Computed values

- second intermediate in the aqueous cleavage of the Si-H bond of Si(SiH3)3-H (a cluster model of silicon) by OH⁻, 2 further explicit waters, etchant at 1 mol/L, associative path; at this point: with the bond broken and a new group on the center: B3LYP-D4/C-PCM length of the Si–H bond to the leaving group 3.434 angstrom, length of the new Si-O bond 1.656 angstrom, ∠(new ligand–central atom–leaving group) 37 degrees